DFT results

When Cr₅C₂Se (#1) is calculated with DFT-r2SCAN, the formation energy is -0.06 eV/atom.
When Ni₂Se₃ (#194) is calculated with r²SCAN+rVV10, the formation energy is -0.30 eV/atom.